Calculated properties

* diamond-cubic germanium, substitutional Cu impurity (Cu(Ge)), at the measured lattice, charge -1, spin 1, about C3v symmetry, nucleus: Ge with 4 Ge at 2.44 to 2.45 Å, 3.96 Å from the atom with the most spin, mean of 3 alike: PBEsol on HSE06 geometries (remark: the ground state is unsure; probably depends on the cell's size; sensitive to the k-mesh; the isotropic part lacks core polarization) ⁷³Ge Fermi contact hyperfine interaction -2.06 MHz, anisotropic ⁷³Ge hyperfine coupling constant b (A∥ = a + 2b) -0.49 MHz